r2SCAN gives O interstitial in amorphous In-Ga-O (In:Ga = 1:5) (charge -1, with O bonded to Ga at 1.86 Å, Ga at 1.90 Å, In at 2.47 Å) (remark: a learned potential made the glass) a net atomic charge of that O from Bader analysis of -1.15 e.